DFT results

## rock-salt MgO with 2 Be for Mg in 16 formula units, one quasi-random cell, (001) film clamped to the lattice of VN, space group P1, pseudocubic axes a ≤ b, single domain at 0 K and fixed strain
r2SCAN+rVV10 with PBEsol's Born charges and ε∞ results
remark: not checked against measurements; r2SCAN+rVV10 misses the rise in permittivity seen in real (Be,Mg)O films
permittivity between fields of ±1 MV/cm (normal to the film): 10.9
polarization induced by 1 MV/cm (normal to the film): 0.88 μC/cm²
energy density stored at 1 MV/cm (normal to the film): 0.44 J/cm³

## 8-formula-unit anatase TiO$_2$ supercell with 4 Ce substituted for Ti, single SQS, zero stress, space group P21, ideal anatase axes with a ≤ b, single domain at 0 K and constant strain
DFT-LDA results
remark: the same calculation in r2SCAN+rVV10 missed its lab check; the anatase cell is probably only metastable; the anatase cell is partly reconstructed; functionals disagree on how polar it is; one mode may be slightly unstable
permittivity between fields of ±1 MV/cm (along c): 28.8
polarization induced by 1 MV/cm (along c): 2.46 μC/cm²
energy density stored at 1 MV/cm (along c): 1.23 J/cm³

## perovskite-type SrTiO$_3$/CaTiO$_3$ superlattice with (111) interfaces, 1 and 1 cation planes in turn, stress-free, space group Pmn21, pseudocubic axes a ≤ b ≤ c, single domain at 0 K and fixed strain
DFT-LDA results
remark: the same calculation in r2SCAN+rVV10 missed its lab check; the cell is polar, so this may be a frozen ferroelectric's response; omits the quantum motion that keeps real SrTiO3 non-polar
permittivity between fields of ±1 MV/cm (normal to the layers): 151
polarization induced by 1 MV/cm (normal to the layers, in the stiffer sense): 10.84 μC/cm²
energy density stored at 1 MV/cm (normal to the layers, in the stiffer sense): 4.87 J/cm³
polarization induced by 1 MV/cm (normal to the layers, in the softer sense): 15.77 μC/cm²
energy density stored at 1 MV/cm (normal to the layers, in the softer sense): 8.05 J/cm³

## perovskite SrTiO3 with 1 Nb for Ti and 1 N for O in 4 formula units, lowest arrangement found, stress-free, space group P4, pseudocubic axes a ≤ b ≤ c, single domain at 0 K and fixed strain
DFT-LDA results
remark: the same calculation in r2SCAN+rVV10 missed its lab check; functionals disagree on whether it's polar; the cell is polar, so this may be a frozen ferroelectric's response; omits the quantum motion that keeps real SrTiO3 non-polar
permittivity between fields of ±1 MV/cm (along a): 158
polarization induced by 1 MV/cm (along a): 13.87 μC/cm²
energy density stored at 1 MV/cm (along a): 5.62 J/cm³

## MgO in the rock-salt structure with Be occupying 4 of the 16 Mg sites in the cell, one quasi-random cell, (111) film at -2% biaxial strain, space group P1, pseudocubic axes a ≤ b ≤ c, single domain at 0 K and fixed strain
DFT-LDA results
remark: not checked against measurements; for one orientation of the dopants; r2SCAN+rVV10 misses the rise in permittivity seen in real (Be,Mg)O films
permittivity between fields of ±1 MV/cm (normal to the film): 10.4
polarization induced by 1 MV/cm (normal to the film, in the stiffer sense): 0.83 μC/cm²
energy density stored at 1 MV/cm (normal to the film, in the stiffer sense): 0.41 J/cm³

## Ruddlesden–Popper (RP) compound Ba$_4$Sn$_3$O$_{10}$, stress-free, space group I4/mmm, the ideal Ruddlesden-Popper cell's axes a ≤ b, single domain at 0 K and fixed strain
r2SCAN+rVV10 with PBEsol's Born charges and ε∞ results
remark: not checked against measurements
permittivity between fields of ±1 MV/cm (along b): 18.4
polarization induced by 1 MV/cm (along b): 1.54 μC/cm²
energy density stored at 1 MV/cm (along b): 0.77 J/cm³

## (La, Ga) co-substituted perovskite CaTiO$_3$ (1 La on Ca sites and 1 Ga on Ti sites per 8 formula units), single quasirandom supercell, lattice fixed at its zero-stress parameters, P1 symmetry, a ≤ b ≤ c in pseudocubic notation, single-domain state at 0 K
DFT-LDA results
remark: the same calculation in r2SCAN+rVV10 missed its lab check; the cell is polar, so this may be a frozen ferroelectric's response; r2SCAN+rVV10 overestimates undoped CaTiO3's permittivity
permittivity between fields of ±1 MV/cm (along c): 101
polarization induced by 1 MV/cm (along c, in the stiffer sense): 8.26 μC/cm²
energy density stored at 1 MV/cm (along c, in the stiffer sense): 3.75 J/cm³
polarization induced by 1 MV/cm (along c, in the softer sense): 9.45 μC/cm²
energy density stored at 1 MV/cm (along c, in the softer sense): 4.28 J/cm³

## perovskite SrTiO3 with 1 La for Sr and 1 Al for Ti in 4 formula units, lowest arrangement found, (110) film at +2% biaxial strain, space group P1, pseudocubic axes a ≤ b, single domain at 0 K and fixed strain
r2SCAN+rVV10 with PBEsol's Born charges and ε∞ results
remark: this method missed its lab check; functionals disagree on how polar it is; for one orientation of the dopants; seems to include a switch that may be irreversible; the cell is polar, so this may be a frozen ferroelectric's response; omits the quantum motion that keeps real SrTiO3 non-polar
permittivity between fields of ±1 MV/cm (normal to the film): 126
polarization induced by 1 MV/cm (normal to the film, in the stiffer sense): 7.73 μC/cm²
energy density stored at 1 MV/cm (normal to the film, in the stiffer sense): 3.68 J/cm³

## anatase TiO$_2$:Er,Ta (1 Er and 1 Ta at Ti sites, 8-formula-unit cell), minimum-energy configuration among those examined, no residual stress, sp. gr. P1, anatase parent-cell axes (a ≤ b), monodomain at constant strain and 0 K
r2SCAN+rVV10 with PBEsol's Born charges and ε∞ results
remark: this method missed its lab check; seems to include a switch that may be irreversible; the cell is polar, so this may be a frozen ferroelectric's response
permittivity between fields of ±1 MV/cm (along b): 92.5
polarization induced by 1 MV/cm (along b, in the stiffer sense): 5.04 μC/cm²
energy density stored at 1 MV/cm (along b, in the stiffer sense): 2.40 J/cm³
polarization induced by 1 MV/cm (along b, in the softer sense): 11.17 μC/cm²
energy density stored at 1 MV/cm (along b, in the softer sense): 2.45 J/cm³

## Ruddlesden-Popper Ca2TiO4, stress-free, space group Pbca, the ideal Ruddlesden-Popper cell's axes a ≤ b, single domain at 0 K and fixed strain
DFT-LDA results
remark: the same calculation in r2SCAN+rVV10 missed its lab check
permittivity between fields of ±1 MV/cm (along b): 61.8
polarization induced by 1 MV/cm (along b): 5.38 μC/cm²
energy density stored at 1 MV/cm (along b): 2.64 J/cm³

## perovskite polymorph of SrTiO$_3$, (111) film clamped to the lattice of BaSnO3, space group Cc, pseudocubic axes a ≤ b ≤ c, single domain at 0 K and fixed strain
DFT-LDA results
remark: the same calculation in r2SCAN+rVV10 missed its lab check; the cell is polar, so this may be a frozen ferroelectric's response; omits the quantum motion that keeps real SrTiO3 non-polar
permittivity between fields of ±1 MV/cm (normal to the film): 36.1
polarization induced by 1 MV/cm (normal to the film, in the stiffer sense): 3.07 μC/cm²
energy density stored at 1 MV/cm (normal to the film, in the stiffer sense): 1.52 J/cm³

## perovskite SrTiO$_3$ with 1 Y and 1 Ta both substituting for Ti per 4 formula units, most favorable arrangement found, cell and ions relaxed, space group P1, pseudo-cubic axes with a ≤ b ≤ c, monodomain fixed-strain response at 0 K
DFT-LDA results
remark: the same calculation in r2SCAN+rVV10 missed its lab check; the cell is polar, so this may be a frozen ferroelectric's response; omits the quantum motion that keeps real SrTiO3 non-polar
permittivity between fields of ±1 MV/cm (along a): 92.9
polarization induced by 1 MV/cm (along a, in the stiffer sense): 5.85 μC/cm²
energy density stored at 1 MV/cm (along a, in the stiffer sense): 2.72 J/cm³
polarization induced by 1 MV/cm (along a, in the softer sense): 10.43 μC/cm²
energy density stored at 1 MV/cm (along a, in the softer sense): 5.47 J/cm³